Calculated properties

SrPa2O6 (Immm), nonmagnetic calculation / DFT (r2SCAN) / ΔHf -3.83 eV per atom
Na2Au2In (P4/mbm) / DFT (r2SCAN) / ΔHf -0.33 eV per atom
Cr2CoIr2B4 (Cmmm) / DFT (r2SCAN) / ΔHf -0.22 eV per atom
RbNaBi2O4 (C2) / DFT (r2SCAN) / ΔHf -1.43 eV per atom
BaCu2SnS4 (Ama2) / DFT (r2SCAN) / ΔHf -0.97 eV per atom
TlLaF6 (C2) / DFT (PBEsol) / ΔHf -2.94 eV per atom
LiMgPS4 (I-4) / r2SCAN+rVV10 / ΔHf -0.98 eV per atom
regular Heusler Fe2CoGa / DFT (r2SCAN) / ΔHf -0.06 eV per atom
ScMgPtAu (F-43m) / DFT (r2SCAN) / ΔHf -0.94 eV per atom
Fe2CoPt (P4/mmm) / r2SCAN+rVV10 / ΔHf -0.21 eV per atom
O3N2H6S (R3) / r2SCAN+D4 / ΔHf -0.72 eV per atom
Rb5Au3O2 (Pbam) / DFT (PBE) / ΔHf -0.72 eV per atom
Li5ZrN3 (R3m) / DFT (r2SCAN) / ΔHf -0.80 eV per atom
Ti2CoIr (Fm-3m), nonmagnetic calculation / DFT (r2SCAN) / ΔHf -0.59 eV per atom
LaAuSn (Pnma) / DFT (r2SCAN) / ΔHf -0.93 eV per atom
WO3 (P-62m) / r2SCAN+rVV10 / ΔHf -2.30 eV per atom; vs lab value: WO3 (monoclinic, P21/c): formation enthalpy = -842.7 kJ/mol (298 K)
SrZn(CN2)2 (I-42d) / DFT (r2SCAN) / ΔHf -0.57 eV per atom
Li2YBiI6 (P2_1/m) / r2SCAN+D4 / ΔHf -1.23 eV per atom
LaMn2Ni3 (P6/mmm) / DFT (r2SCAN) / ΔHf -0.24 eV per atom
MgS2O7 (P1) / hybrid DFT (HSE06) / ΔHf -1.67 eV per atom
Gd2Co6Ni11 (R-3m) / DFT (PBE) / ΔHf -0.15 eV per atom
MgTiSb2O6 (R3) / r2SCAN+rVV10 / ΔHf -2.33 eV per atom
NaRhO3 (Pnma) / DFT (r2SCAN) / ΔHf -1.04 eV per atom
Mn2NiAuSb2 (R3m) / DFT (r2SCAN) / ΔHf -0.29 eV per atom
CaBi2Te2Se2 (R-3m) / rev-vdW-DF2 / ΔHf -0.78 eV per atom
TiFeSi (Ima2), no spin / DFT (r2SCAN) / ΔHf -0.58 eV per atom
Ni2FeCl7 (P-1) / r2SCAN+rVV10 / ΔHf -1.11 eV per atom
MnRhIr (I4mm) / DFT (r2SCAN) / ΔHf -0.30 eV per atom
K2RuInH6 (Fm-3m) / DFT (r2SCAN) / ΔHf -0.10 eV per atom
CsMnSbSe3 (Cmc21) / r2SCAN+rVV10 / ΔHf -0.85 eV per atom
Tl2CdO4 (Fd-3m) / DFT (r2SCAN) / ΔHf -0.91 eV per atom
Cs2AgIBr2 (Cmc2_1) / HSEsol / ΔHf -1.33 eV per atom